Relaxed structures from a DFT study of the reaction C2H5* → H* + C2H4(g) (β-hydride elimination; the group's β H atom goes to a surface As atom that is bonded to its site) at two atoms of one trimer (As-C2H5 and bare As) on otherwise clean InAs(111)B-2×2

They can include metastable forms and reference structures, such as a clean host or a free molecule. Learned potentials proposed many of the starting structures, and made any amorphous part.

A slab (As48C2H23In36, net moment 1 μB), relaxed in r2SCAN+rVV10 with the first 45 atoms held:
109
Lattice="14.8993 0 0 7.4496 12.9031 0 0 0 30" pbc="T T F"
H 3.526 0.086 6
H 5.761 1.204 6
H 13.061 3.011 6
H 10.976 4.388 6
H 13.211 5.505 6
H 5.611 7.312 6
H 18.425 8.689 6
H 5.761 9.806 6
H 13.061 11.613 6
As 4.966 0 6.51
As 12.416 4.301 6.51
As 4.966 8.602 6.51
H 12.416 0 7.4
H 1.242 2.151 7.4
H 8.691 2.151 7.4
H 4.966 4.301 7.4
H 8.691 6.452 7.4
H 16.141 6.452 7.4
H 12.416 8.602 7.4
H 8.691 10.753 7.4
H 16.141 10.753 7.4
In 4.966 0 9.15
In 12.416 0 9.15
In 1.242 2.151 9.15
In 8.691 2.151 9.15
In 4.966 4.301 9.15
In 12.416 4.301 9.15
In 8.691 6.452 9.15
In 16.141 6.452 9.15
In 4.966 8.602 9.15
In 12.416 8.602 9.15
In 8.691 10.753 9.15
In 16.141 10.753 9.15
As 0 0 10.028
As 7.45 0 10.028
As 3.725 2.151 10.028
As 11.175 2.151 10.028
As 7.45 4.301 10.028
As 14.899 4.301 10.028
As 3.725 6.452 10.028
As 11.175 6.452 10.028
As 7.45 8.602 10.028
As 14.899 8.602 10.028
As 11.175 10.753 10.028
As 18.624 10.753 10.028
In 14.797 0.011 12.633
In 7.379 4.3 12.631
In 14.812 8.602 12.625
In 11.251 10.725 12.648
In 18.697 10.788 12.649
In 7.435 0.005 12.702
In 11.231 2.122 12.665
In 3.789 2.204 12.654
In 14.882 4.298 12.709
In 3.805 6.394 12.662
In 11.228 6.472 12.666
In 7.427 8.599 12.703
As 2.468 0.009 13.175
As 17.381 8.59 13.175
As 9.917 4.295 13.301
As 9.95 8.615 13.544
As 6.219 2.155 13.648
As 2.492 4.3 13.609
As 17.399 12.892 13.562
As 13.66 2.158 13.692
As 6.237 6.442 13.686
As 13.67 6.456 13.652
As 6.226 10.754 13.665
As 13.679 10.752 13.66
In 2.467 0.01 15.708
In 17.374 8.566 15.708
In 9.851 4.205 15.857
In 10.157 8.641 16.21
In 17.586 12.845 16.246
In 6.128 2.304 16.323
In 2.71 4.291 16.304
In 13.54 6.63 16.321
In 13.546 10.566 16.333
In 21.002 10.931 16.341
In 13.534 1.971 16.383
In 6.114 6.279 16.378
As 1.3 2.043 16.898
As 12.265 4.329 16.942
As 8.787 6.43 16.88
As 16.197 6.535 16.883
As 19.723 8.599 16.893
As 16.2 10.603 16.871
As 8.756 10.867 16.872
As 12.272 12.897 16.875
As 8.712 2.097 16.989
As 4.976 4.273 17.606
As 12.381 8.601 17.586
As 19.824 12.88 17.604
As 16.656 7.33 19.149
As 16.646 9.827 19.143
As 9.221 11.64 19.145
As 11.376 12.89 19.147
As 1.771 1.234 19.159
As 9.148 3.725 19.174
As 11.437 4.618 19.236
As 9.489 6.192 19.216
As 18.808 8.589 19.159
H 7.258 1.7 20.424
C 8.912 2.977 21.005
H 6.76 3.283 21.017
H 9.647 2.178 21.105
C 7.484 2.479 21.155
H 9.16 3.77 21.712
H 7.331 2.055 22.15

A slab (As48H19In36, net moment 1 μB), relaxed in r2SCAN+rVV10 with the first 45 atoms held:
103
Lattice="14.8993 0 0 7.4496 12.9031 0 0 0 30" pbc="T T F"
H 3.526 0.086 6
H 5.761 1.204 6
H 13.061 3.011 6
H 10.976 4.388 6
H 13.211 5.505 6
H 5.611 7.312 6
H 18.425 8.689 6
H 5.761 9.806 6
H 13.061 11.613 6
As 4.966 0 6.51
As 12.416 4.301 6.51
As 4.966 8.602 6.51
H 12.416 0 7.4
H 1.242 2.151 7.4
H 8.691 2.151 7.4
H 4.966 4.301 7.4
H 8.691 6.452 7.4
H 16.141 6.452 7.4
H 12.416 8.602 7.4
H 8.691 10.753 7.4
H 16.141 10.753 7.4
In 4.966 0 9.15
In 12.416 0 9.15
In 1.242 2.151 9.15
In 8.691 2.151 9.15
In 4.966 4.301 9.15
In 12.416 4.301 9.15
In 8.691 6.452 9.15
In 16.141 6.452 9.15
In 4.966 8.602 9.15
In 12.416 8.602 9.15
In 8.691 10.753 9.15
In 16.141 10.753 9.15
As 0 0 10.028
As 7.45 0 10.028
As 3.725 2.151 10.028
As 11.175 2.151 10.028
As 7.45 4.301 10.028
As 14.899 4.301 10.028
As 3.725 6.452 10.028
As 11.175 6.452 10.028
As 7.45 8.602 10.028
As 14.899 8.602 10.028
As 11.175 10.753 10.028
As 18.624 10.753 10.028
In 7.379 4.294 12.63
In 3.772 6.412 12.649
In 14.802 8.601 12.63
In 22.275 12.888 12.619
In 7.429 -0.001 12.711
In 11.222 2.118 12.662
In 3.806 2.203 12.661
In 14.879 4.308 12.7
In 11.235 6.499 12.662
In 7.435 8.606 12.702
In 11.24 10.695 12.662
In 18.689 10.816 12.66
As 2.491 0 13.179
As 17.369 8.616 13.178
As 9.93 4.314 13.257
As 9.936 0.01 13.619
As 13.678 2.134 13.607
As 2.487 4.302 13.592
As 6.207 6.447 13.614
As 9.937 8.598 13.621
As 6.235 2.157 13.687
As 13.668 6.453 13.676
As 13.671 10.747 13.675
As 6.224 10.756 13.664
In 2.512 0.004 15.714
In 17.376 8.638 15.711
In 9.927 4.314 15.808
In 10.156 0.026 16.318
In 13.601 1.949 16.26
In 2.696 4.314 16.279
In 6.062 6.293 16.267
In 10.128 8.596 16.328
In 21.01 10.948 16.342
In 6.121 2.353 16.375
In 13.579 6.628 16.362
In 13.55 10.566 16.357
As 4.855 0.009 16.908
As 1.332 2.046 16.868
As 12.348 4.255 16.88
As 8.669 6.378 16.888
As 16.227 6.581 16.879
As 19.729 8.624 16.876
As 16.207 10.666 16.9
As 8.767 10.878 16.883
As 8.771 2.275 16.985
As 12.433 0.033 17.598
As 4.946 4.338 17.597
As 12.4 8.589 17.623
As 1.763 1.265 19.145
As 3.92 0.013 19.17
As 9.368 3.175 19.201
As 11.763 3.754 19.161
H 7.257 5.271 19.213
As 8.751 5.594 19.218
As 16.683 7.36 19.154
As 18.837 8.61 19.152
As 16.677 9.855 19.163
As 9.21 11.674 19.154
